First-principles data

| Formula | Space group | Case | Method | Remark | Thin-film resistivity at 295 K (5 nm thick) [μΩ cm] | Thin-film resistivity at 295 K (10 nm thick) [μΩ cm] | Thin-film resistivity at 295 K (20 nm thick) [μΩ cm] |
|---|---|---|---|---|---|---|---|
| YCoGe$_2$ | No. 63 | (101) top surface, current along [10-1], single crystal with fully diffuse surfaces | r2SCAN + a Boltzmann size-effect model | not checked against measurements; its bulk resistivity comes from a calculation that missed its lab check | 26.2 | 20.8 | 18.1 |